amorphous Si₃N₄ surface with 4.3 NH₂ nm⁻² and 4.3 NH nm⁻², reaction RuO4 → RuO4* (in which the surface's Si-N bond parts) at a full inhibitor layer of 1,2,4-triazole (bound by triazole + NH2* → C2H2N3* + NH3; 3.4 per nm²), less one molecule per cell,, 10 Pa gas pressure, 1.16 nm² cell by transition-state theory on optB88-vdW//r²SCAN+rVV10 (remark: not checked against measurements; from a constrained structure, not a true saddle; its edge-sharing tetrahedra may be unusually reactive; one patch of a glass that a learned potential made; the slab has a lower form; with estimated vibrations) -> log10 of the first-order rate constant for reaction of the adsorbed species, in s⁻¹, at 250 °C -21.7
model ruthenium native oxide, disordered RuO₂ on Ru(0001), OH density 3.8 per nm², reaction BuSH → SBu* + H* (by S-H scission; BuSH = butanethiol), 10 Pa gas pressure, 1.57 nm² cell by transition-state theory on optB88-vdW//r²SCAN+rVV10 (remark: r2SCAN+rVV10 missed its lab check on sticking probabilities; its electronic state is in doubt; one patch of a glass that a learned potential made) -> log10 of the first-order rate constant for reaction of the adsorbed species, in s⁻¹, at 250 °C 10.2
bare tungsten(110), reaction [C8H20NSi]* + HfCl4 → Cl* + [C8H20NSi]HfCl3* at a full inhibitor layer of butyl(dimethylamino)dimethylsilane (bound by SiMe2(nBu)(NMe2) → SiC8H20N* + ½ H2; 2.0 per nm²), less one molecule per cell,, 10 Pa gas pressure, 1.48 nm² cell by transition-state theory on rev-vdW-DF2//r²SCAN+rVV10 (remark: not checked against measurements; from a constrained structure, not a true saddle; with estimated vibrations) -> log10 of the first-order rate constant for reaction of the adsorbed species, in s⁻¹, at 250 °C 1.4
bare ruthenium(0001), reaction [C6H17N2Si]* + Hf(NEtMe)4 → NEtMe* + [C6H17N2Si]Hf(NEtMe)3* (Hf(NEtMe)4 = tetrakis(ethylmethylamido)hafnium) at a full inhibitor layer of bis(dimethylamino)dimethylsilane (bound by SiMe2(NMe2)2 → SiC6H17N2* + ½ H2; 1.9 per nm²), 10 Pa gas pressure, 1.57 nm² cell by transition-state theory on optB88-vdW//r²SCAN+rVV10 (remark: not checked against measurements; from a constrained structure, not a true saddle; with estimated vibrations) -> log10 of the first-order rate constant for reaction of the adsorbed species, in s⁻¹, at 250 °C -20.1
Si(100)-(2×1), with one NH2 and one H on each dimer, and every NH2 on the same side of the row, reaction Si-H* + aniline → Si-NHPh* + H2, 1.18 nm² cell, gas at 10 Pa by transition-state theory on ωB97M-V//r²SCAN+rVV10 (remark: r2SCAN+rVV10 missed its lab check on sticking probabilities; with estimated vibrations) -> log10 of the first-order rate constant for reaction of the adsorbed species, in s⁻¹, at 250 °C -7.5
non-crystalline HfO₂ with 6.7 surface OH groups per square nanometer, reaction O-H* + Hf(MeCp)2Me(OMe) → O-Hf(MeCp)2(OMe)* + CH4 (Hf(MeCp)2Me(OMe) = methoxo(methyl)bis(methylcyclopentadienyl)hafnium) at a full inhibitor layer of butylphosphonic acid (bound by BuPO3H2 + OH* → PC4H10O3* + H2O; 3.3 per nm²), 10 Pa gas pressure, 1.19 nm² cell by transition-state theory on rev-vdW-DF2//r²SCAN+rVV10 (remark: not checked against measurements; a spectator ligand has slipped on or left its metal; an unconfirmed saddle; one patch of a glass that a learned potential made; with estimated vibrations) -> log10 of the first-order rate constant for reaction of the adsorbed species, in s⁻¹, at 250 °C -14.2
non-crystalline SiO₂ with 4.1 surface OH groups per square nanometer, reaction O-H* + HfCp(OMe)3 → O-Hf(OMe)3* + CpH (HfCp(OMe)3 = (cyclopentadienyl)trimethoxohafnium), 10 Pa gas pressure, 1.45 nm² cell by transition-state theory on rev-vdW-DF2//r²SCAN+rVV10 (remark: this method missed its lab check on sticking probabilities; one patch of a glass that a learned potential made; the adsorbed and transition states count from slightly different forms of the surface; the reference surface relaxed to a lower form; the slab has a lower form; with estimated vibrations) -> log10 of the first-order rate constant for reaction of the adsorbed species, in s⁻¹, at 250 °C 1.3
non-crystalline Al₂O₃ with 7.2 surface OH groups per square nanometer, reaction SiH3Cl → SiH3* + Cl*, 10 Pa gas pressure, 1.11 nm² cell by transition-state theory on optB88-vdW//r²SCAN+rVV10 (remark: r2SCAN+rVV10 missed its lab check on sticking probabilities; a lower path may exist; includes a surface proton's move; one patch of a glass that a learned potential made; the slab has a lower form; with estimated vibrations) -> log10 of the first-order rate constant for reaction of the adsorbed species, in s⁻¹, at 250 °C 0.5
bare platinum(111), reaction [C4H9S]* + Ru(tmm)(CO)3 → [C4H9S]Ru(tmm)(CO)2* + CO (Ru(tmm)(CO)3 = tricarbonyl(trimethylenemethane)ruthenium) at a full inhibitor layer of butanethiol (bound by BuSH → C4H9S* + ½ H2; 5.4 per nm²), less one molecule per cell,, 10 Pa gas pressure, 1.67 nm² cell by transition-state theory on rev-vdW-DF2//r²SCAN+rVV10 (remark: not checked against measurements; from a constrained structure, not a true saddle; the true top may be higher; with estimated vibrations) -> log10 of the first-order rate constant for reaction of the adsorbed species, in s⁻¹, at 250 °C -13.6
bare Cu(111), reaction MoCp2H2 → C10H11Mo* + H* (by C-H scission; MoCp2H2 = bis(cyclopentadienyl)dihydridomolybdenum), 0.88 nm² cell, gas at 10 Pa by transition-state theory on rev-vdW-DF2//r²SCAN+rVV10 (remark: this method missed its lab check on sticking probabilities; with estimated vibrations) -> log10 of the first-order rate constant for reaction of the adsorbed species, in s⁻¹, at 250 °C 6.0
non-crystalline Ta₂O₅ with 4.7 surface OH groups per square nanometer, reaction SiMe3(NMe2) → SiMe3* + NMe2* (SiMe3(NMe2) = (dimethylamino)trimethylsilane), 10 Pa gas pressure, 1.27 nm² cell by transition-state theory on rev-vdW-DF2//r²SCAN+rVV10 (remark: this method missed its lab check on sticking probabilities; one patch of a glass that a learned potential made; the slab has a lower form; with estimated vibrations) -> log10 of the first-order rate constant for reaction of the adsorbed species, in s⁻¹, at 250 °C 6.9
clean TiN(100), reaction RuCp2 → C10H9Ru* + H* (by C-H scission, with the H going to the surface's N; RuCp2 = bis(cyclopentadienyl)ruthenium) at a full inhibitor layer of acetic acid (bound by AcOH → C2H3O2* + ½ H2; 5.6 per nm²), less one molecule per cell,, 10 Pa gas pressure, 1.78 nm² cell by transition-state theory on rev-vdW-DF2//r²SCAN+rVV10 (remark: not checked against measurements; with estimated vibrations) -> log10 of the first-order rate constant for reaction of the adsorbed species, in s⁻¹, at 250 °C -3.9
bare cobalt(0001), reaction MoO2Cl2 → MoO2Cl* + Cl* at a full inhibitor layer of acetic acid (bound by AcOH → C2H3O2* + ½ H2; 6.8 per nm²), 10 Pa gas pressure, 1.47 nm² cell by transition-state theory on rev-vdW-DF2//r²SCAN+rVV10 (remark: not checked against measurements; from a constrained structure, not a true saddle; the adsorbed precursor is ionized, so this holds only at about one per cell; the top may be a constrained point on the way into the layer; with estimated vibrations) -> log10 of the first-order rate constant for reaction of the adsorbed species, in s⁻¹, at 400 °C 3.1
amorphous MoO₃ surface bearing 4.1 OH groups per square nanometer, a model of the native oxide on Mo metal, reaction O-H* + RuO4 → O-RuO3(OH)*, 10 Pa gas pressure, 1.46 nm² cell by transition-state theory on optB88-vdW//r²SCAN+rVV10 (remark: r2SCAN+rVV10 missed its lab check on sticking probabilities; an upper limit; from a constrained structure, not a true saddle; one patch of a glass that a learned potential made; with estimated vibrations) -> log10 of the first-order rate constant for reaction of the adsorbed species, in s⁻¹, at 250 °C 4.6
Si₀.₅Ge₀.₅(100)-(2×1):H (1 H per dimer atom), reaction Si-H* + BCl3 → Si-Cl* + BHCl2, 10 Pa gas pressure, 1.22 nm² cell by transition-state theory on HSE06-D3(BJ)//r²SCAN+rVV10 (remark: r2SCAN+rVV10 missed its lab check on sticking probabilities; one random arrangement of the alloy; with estimated vibrations) -> log10 of the first-order rate constant for reaction of the adsorbed species, in s⁻¹, at 250 °C 6.3
non-crystalline TiO₂ with 4.1 surface OH groups per square nanometer, reaction MoCl5 → MoCl4* + Cl* at a full inhibitor layer of ethanol (bound by EtOH + OH* → C2H5O* + H2O; 4.1 per nm²), less one molecule per cell,, 10 Pa gas pressure, 1.46 nm² cell by transition-state theory on HSE06-D3(BJ)//r²SCAN+rVV10 (remark: not checked against measurements; from a constrained structure, not a true saddle; one patch of a glass that a learned potential made; the constraint may raise the top; with estimated vibrations) -> log10 of the first-order rate constant for reaction of the adsorbed species, in s⁻¹, at 400 °C 12.1
wurtzite CoO(0001) with 5.7 bridging OH per nm² (a model of cobalt's native oxide), reaction [C6H5N]H* + MoCl5 → [C6H5N]MoCl4* + HCl at a full inhibitor layer of aniline (bound by aniline + OH* → C6H6N* + H2O; 3.6 per nm²), 1.40 nm² cell, gas at 10 Pa by transition-state theory on optB88-vdW//r²SCAN+rVV10 (remark: not checked against measurements; from a constrained structure, not a true saddle; its electronic state is in doubt; the adsorbed precursor is ionized, so this holds only at about one per cell; this method nearly closes the oxide's gap; with estimated vibrations) -> log10 of the first-order rate constant for reaction of the adsorbed species, in s⁻¹, at 400 °C 6.9
NH₂/OH/NH-terminated amorphous Si₂N₂O (1.7, 3.4 and 3.4 groups/nm², respectively), reaction GeH4 → GeH3* + H* (with the H going to the surface's N or O, opening one of the surface's Si-N bonds), 10 Pa gas pressure, 1.18 nm² cell by transition-state theory on optB88-vdW//r²SCAN+rVV10 (remark: r2SCAN+rVV10 missed its lab check on sticking probabilities; an unconfirmed saddle; its edge-sharing tetrahedra may be unusually reactive; one patch of a glass that a learned potential made; the slab has a lower form; with estimated vibrations) -> log10 of the first-order rate constant for reaction of the adsorbed species, in s⁻¹, at 250 °C -4.6
clean C54-TiSi₂(001), reaction [C5H4N]* + HfCl4 → Cl* + [C5H4N]HfCl3* at a full inhibitor layer of pyridine (bound by pyridine → C5H4N* + H*; 3.8 per nm²), less one molecule per cell,, 10 Pa gas pressure, 1.57 nm² cell by transition-state theory on optB88-vdW//r²SCAN+rVV10 (remark: not checked against measurements; from a constrained structure, not a true saddle; the slab has a lower form; the top may be a constrained point on the way into the layer; with estimated vibrations) -> log10 of the first-order rate constant for reaction of the adsorbed species, in s⁻¹, at 250 °C 3.3
hydroxylated monoclinic ZrO2(-111), with 4.5 bridging OH per nm², reaction [C2H3O2]* + Ru(tmm)(CO)3 → [C2H3O2]Ru(tmm)(CO)2* + CO (Ru(tmm)(CO)3 = tricarbonyl(trimethylenemethane)ruthenium) at a full inhibitor layer of acetic acid (bound by AcOH + OH* → C2H3O2* + H2O; 4.5 per nm²), less one molecule per cell,, 1.33 nm² cell, gas at 10 Pa by transition-state theory on ωB97M-V//r²SCAN+rVV10 (remark: not checked against measurements; an unconfirmed saddle; with estimated vibrations) -> log10 of the first-order rate constant for reaction of the adsorbed species, in s⁻¹, at 250 °C -4.2
amorphous WO₃, OH coverage 4.1 nm⁻² (native WOx model), reaction MoO2Cl2 → MoO2Cl* + Cl*, 10 Pa gas pressure, 1.46 nm² cell by transition-state theory on ωB97M-V//r²SCAN+rVV10 (remark: r2SCAN+rVV10 missed its lab check on sticking probabilities; one patch of a glass that a learned potential made; the saddle may be that of another motion; with estimated vibrations) -> log10 of the first-order rate constant for reaction of the adsorbed species, in s⁻¹, at 250 °C 8.2
bare molybdenum(110), reaction HCOOH → O2CH* + H* (by O-H scission), 10 Pa gas pressure, 1.12 nm² cell by transition-state theory on optB88-vdW//r²SCAN+rVV10 (remark: r2SCAN+rVV10 missed its lab check on sticking probabilities; with estimated vibrations) -> log10 of the first-order rate constant for reaction of the adsorbed species, in s⁻¹, at 250 °C 8.2